{"compound": "Ti₈V₄PdAu₃", "space_group": "Cm, No. 8", "method": "HSE06", "density of states within about 0.4 eV of the Fermi level [states/eV per atom]": 0.605}
{"compound": "RuPd₅GeSi₂", "space_group": "Amm2, No. 38", "system": "neutral antisite Ge on the Pd sublattice (Ge_Pd) (site 3 of 3), 36-atom simulation cell", "method": "MS1", "density of states within about 0.4 eV of the Fermi level [states/eV per atom]": 0.349}
{"compound": "W₂Ir₉Ni", "space_group": "P4/mmm, No. 123", "method": "HSE06", "density of states within about 0.4 eV of the Fermi level [states/eV per atom]": 0.444}
{"compound": "Rh₅PtAl₆", "space_group": "C2/m, No. 12", "system": "Pb substituting for Al (Pb_Al) (next to 6 Al, 2 Pt and 6 Rh), substitution level 1/18", "method": "HSE06", "density of states within about 0.4 eV of the Fermi level [states/eV per atom]": 0.198}
{"compound": "Pd₁₃In₃", "space_group": "Amm2, No. 38", "method": "r2SCAN+D3(BJ)-ATM", "density of states within about 0.4 eV of the Fermi level [states/eV per atom]": 0.745}
{"compound": "TiCoPtGa", "space_group": "R3m, No. 160", "system": "Al substituting for Ga (Al_Ga), substitution level 1/8", "method": "PBEsol", "density of states within about 0.4 eV of the Fermi level [states/eV per atom]": 0.519, "net spin moment of the cell [μB]": 0.006, "largest spin moment on one atom [μB]": 1.268}
{"compound": "MgHfZn₂", "space_group": "P4/mmm, No. 123", "method": "HSE06", "density of states within about 0.4 eV of the Fermi level [states/eV per atom]": 0.278}
{"compound": "PtNi7Ge5Si3", "space_group": "Pm", "method": "vdW-DF2", "density of states within about 0.4 eV of the Fermi level [states/eV per atom]": 0.309}
{"compound": "ZrTi₃N₂", "space_group": "Amm2, No. 38", "method": "r²SCAN", "density of states within about 0.4 eV of the Fermi level [states/eV per atom]": 0.488}
{"compound": "TiTa₂Nb₅", "space_group": "I4/mmm, No. 139", "system": "neutral antisite Ti on the Nb sublattice (Ti_Nb) (next to 8 Nb), 32-atom simulation cell", "method": "TASK", "density of states within about 0.4 eV of the Fermi level [states/eV per atom]": 1.413}
{"compound": "TiAu₄", "space_group": "I4/m, No. 87", "method": "HSE06", "remark": "doubtful: the average over energy may be far from the value at the Fermi level itself, and can even change the other way", "density of states within about 0.4 eV of the Fermi level [states/eV per atom]": 0.468}
{"compound": "TiCo₂Al₂", "space_group": "I4/mmm, No. 139", "method": "PBEsol", "remark": "doubtful: the average over energy may be far from the value at the Fermi level itself, and can even change the other way", "density of states within about 0.4 eV of the Fermi level [states/eV per atom]": 0.932, "spin polarisation near the Fermi level [%]": -28.78}